DFT results

Compound  Symmetry  Case  Theory  Remark  Spin-spin contribution to the zero-field splitting D [MHz]  Magnitude of the zero-field splitting parameter E (spin-spin contribution only) [MHz]
4H-SiC  P6<sub>3</sub>mc  v<sub>Si</sub>-H<sub>i</sub> associate, 4H stacking, Q = -1 e, electron spin 1, hexagonal (h) Si position, defect symmetry ≈ C_3v  PBEsol on HSE06 geometries  such values missed their lab check; not corrected for spin contamination  1783  0.00
α-quartz SiO<sub>2</sub>  P3<sub>2</sub>21  B<sub>Si</sub>-N<sub>O</sub> associate, spin-1 center in the 0 charge state, symmetry close to C1  r2SCAN on HSE06 geometries  such values missed their lab check; the ground state is unsure; HSE06, which gave the structure, may spread the hole too far; not corrected for spin contamination  48650  172